Simulation summary

Q: What does r2SCAN+rVV10 give for a (210)-oriented surface of magnesium zinc selenide (MgZn3Se4) [P-43m]?
A: The surface energy is 0.7 J/m².

Task: estimate the r²SCAN result for the Co-Ru compound CoRu7 [P-6m2].
Answer: volume 13 Å³ per atom

Task: estimate the r²SCAN result for α-Li3AlH6(12-32).
Answer: surface energy 0.5 J/m²

Task: estimate the r²SCAN result for CdZn2Te3 [Cc].
Answer: net magnetic moment 0.0 μB per atom

Q: What does r²SCAN give for pseudowollastonite (CaSiO3) [C2/c]?
A: The calculated least direct gap is 5.45 eV.

Task: estimate the r2SCAN+rVV10 result for RhCu2Zn5 [I4/mmm].
Answer: density 9.05 g/cm³, energy above competing phases 8 meV/atom, cohesive energy 3.06 eV/atom and states at Fermi level 0.26 per eV per atom

Task: estimate the r²SCAN result for sodium samarium chloride (Na3SmCl6) [R3].
Answer: shear modulus 9 GPa and Young's modulus 25 GPa

Q: What does HSE give for Ba3SiO5 [I4/mcm]?
A: The calculated least direct gap is 5.04 eV and the calculated band gap with spin-orbit coupling is 4.98 eV.

Task: estimate the r²SCAN result for the Ho-Os compound HoOs2 [P63/mmc].
Answer: bulk modulus 231 GPa

Q: What does r2SCAN+rVV10 give for the Pt-Tl compound PtTl2 [I4/mcm]?
A: The net magnetic moment is 0.0 μB per atom.

Q: What does r2SCAN+U+rVV10 give for Ti4TaO8 [C2/m]?
A: The density is 5.34 g/cm³ and the energy above competing phases is 161 meV/atom.

Q: What does r²SCAN give for the Ce-Ni-Ga compound CeNiGa2 [Cmmm]?
A: The volume is 19 Å³ per atom.

Q: What does LDA give for scandium zirconium nitride (Sc8ZrN6) [R-3]?
A: The volume is 14 Å³ per atom.

Q: What does r²SCAN give for Ta11ReSi24 [C2]?
A: The net magnetic moment is 0.0 μB per atom.

Q: What does r2SCAN+rVV10 give for BiCuP2S6 [R-3]?
A: The volume is 22 Å³ per atom.

Q: What does r²SCAN give for a neutral Sr-site vacancy in Sr-Mg-Ag compound SrMgAg [Pnma] (Sr-rich)?
A: The formation energy is 2.0 eV.